Computed values

r2SCAN meta-GGA predicts that V6Zn2C (I4/mmm) has a softest optical mode frequency at q = 0 (negative if unstable) of 89.38 cm⁻¹. SevenNet-0+D3(BJ) (machine-learned potential) predicts that GaTaO4 (C2/m) has a cell volume per atom of 13 A^3/atom. DFT (PBEsol) gives Zr2RuRh (Fm-3m) (remark: without LO-TO splitting) a maximum zone-center phonon frequency (no LO-TO splitting) of 207 cm⁻¹. r2SCAN meta-GGA predicts that In3AlNP3 (Cm) (remark: without LO-TO splitting) has a maximum zone-center phonon frequency (no LO-TO splitting) of 490 cm⁻¹. r2SCAN meta-GGA predicts that BaAuAl2Ge (I4mm) has a ρλ along the c-axis of 76.73 10⁻¹⁶ Ω m². DFT-LDA predicts that Ca2Au2Ag2SiGe3 (C2) has a D(E) averaged from about 0.4 eV below to about 0.4 eV above EF of 0.302 states/eV per atom. r2SCAN meta-GGA predicts that La3LuS4 (Cmmm) has an electron-phonon resistivity at 300 K of 27 micro-ohm cm. r2SCAN meta-GGA gives Cs2SrCdCl6 (Fm-3m) (under biaxial strain of -0.8% in the (110) plane) a ρ of 3.501 g/cm³, a mean NN distance of 2.875 Å, a shortest Cs nearest-neighbour distance of 3.828 Å, a distance from cesium to the furthest atom in its first coordination sphere of 3.888 Å and a strain perpendicular to the (110) plane of 0.746 %. WC gives MnF3 (Pm-3m) a calculated electronic band gap of 0.0 eV. r2SCAN meta-GGA gives GaAl2BP4 (Pmm2) (at p = 1.5 GPa) a cell volume per atom of 18 A^3/atom. OFR2 gives Hf2Ru6C (Fm-3m) a calculated electronic band gap of 0.0 eV. PET-OMat-S (machine-learned potential) gives Cd3Cu3S2Se4 (P-3m1) a ΔHf of -0.2 eV atom⁻¹. MACE-MPA-0 (machine-learned potential) gives fluorite-type nickel disilicide (+3% strain applied along the [110] axis) an energy difference ΔE with respect to the unstrained lattice of 5.057 meV per atom and a uniaxial stress σ (positive in tension) of 4.014 GPa. WC gives HfTi2C3 (P3m1) a calculated lowest direct bandgap of 0.301 eV. DFT-LDA gives cesium hexachloroantimonate (R-3) a B0 of 20 GPa. PBEsol on HSE06 bands with spin–orbit coupling gives ScGaAlN3 (Imm2) (under biaxial strain of -3% in the (001) plane) a mean mobility of electrons over crystal directions at 300 K of 219.3 cm²/(V s), an electron mobility (strain-plane average, 300 K) of 152.1 cm²/(V s), a cross-plane electron mobility (normal to the strained plane, 300 K) of 353.7 cm²/(V s), a μp at 300 K (isotropic average) of 99.24 cm²/(V s), an average hole mobility in the strained plane at 300 K of 109.8 cm²/(V s) and a 300 K hole mobility in the direction normal to the strained plane of 78.08 cm²/(V s).